Simulation summary

Within ωB97M-V//r2SCAN+rVV10, the reaction In(CF3COO)3* + 3 H* (on O) → In vacancy holding 3 H + In(CF3COO)3(g) at a top In atom (originally bonded to 5 O) on clean (111) surface of bixbyite In2O3 (surface unit cell of 1.78 nm²) (remark: not checked against measurements; a state may be metastable) is found to have a desorption energy of the etch product of 4.99 eV.
Within optB88-vdW//rev-vdW-DF2, the CH3CH2C(O)CHCHCHCH adsorbate on Rh(111) (remark: the same calculation in rev-vdW-DF2 missed its lab check) is found to have a formation energy (against CH4(g), H2O(g) and H2(g)) of 5.41 eV.
Within optB88-vdW//rev-vdW-DF2, the elementary step SiClN(CH3)2* → N(CH3)2* + SiCl* on Si-terminated RhSi(011) in the MnP structure (b < a < c setting) (remark: the same calculation in rev-vdW-DF2 missed its lab check) is found to have an activation barrier from the adsorbed reactant of 0.60 eV.
the first transition state in the aqueous cleavage of the Si-N bond of Si(OH)3-NHSiH3 (a cluster model of silicon nitride) by HO2⁻ (keeping its O-O bond) (3 further explicit waters, etchant at 1 mol/L, associative path; at this point: Si-O forms) was studied in B3LYP-D4/C-PCM, where its Si-N distance (bond to the leaving group) equals 1.735 Å, its magnitude of the imaginary frequency equals 137 cm-1, its Si-O distance (forming bond) equals 2.406 Å and its angle between the forming bond and the bond to the leaving group equals 83 degrees.
Within r2SCAN+rVV10, the band of the Si-O stretch of OH bonded to Mo and Si (mixed with the motion of the slab's own bonds; one mode per cell) at the reacting site after the step Mo(CO)6 → Mo(CO)5* + CO on α-cristobalite SiO2(101) surface with 4.9 single silanol groups per nm² (1.6 nm² supercell) (remark: not checked against measurements; the product may have lower forms) is found to have an infrared intensity (per cell, field normal to the surface) of 130 km/mol.
the reaction N2* → 2 N* on Si-terminated TaSi2(10-12) was studied in harmonic transition-state theory on optB88-vdW//rev-vdW-DF2 (remark: the same calculation in rev-vdW-DF2 missed its lab check on barriers; the surface itself rearranges), where its log10 of the backward rate constant in s⁻¹ (300 °C, per site at unit coverages) equals -17.1.
The perfect 60° dislocation in AsGa [F-43m, #216] (Burgers vector 1/2⟨110⟩, line along ⟨110⟩, glide plane (111), core structure: Ga core: glide set, with a 5/7 ring and a single period; As core: glide set, with a 5/7 ring and its core atoms paired along the line, dipole array with cores 20 Å apart) was studied in DFT-r2SCAN (remark: not checked against measurements), where its smallest bond angle (at the As core) equals 73 degrees, its largest bond angle (at the As core) equals 155 degrees, its lowest change in an atom's Voronoi volume from the bulk (at the As core) equals -7.6 % and its highest change in an atom's Voronoi volume from the bulk (at the As core) equals 14.5 %.
A Ga atom (with a share of the trapped electrons; neighbours O at 1.85, 1.90 and 1.93 Å; nearest metal Ga at 2.47 Å; 1.4 Å from the defect) at an O vacancy (charge 0; the missing O was bonded to 2 Ga and 1 Zn; nearest metals Ga at 1.4 Å, Ga at 1.4 Å, Zn at 2.1 Å, In at 3.1 Å and Zn at 3.2 Å) in amorphous InGaZnO_x (In/Ga/Zn molar ratio 1/1/2) was studied in LAK ΔSCF on r2SCAN geometries (remark: not checked against measurements; a learned potential made the glass), where its core-level Ga 2p binding-energy shift (relative to its element's mean in the defect-free film) equals -0.48 eV.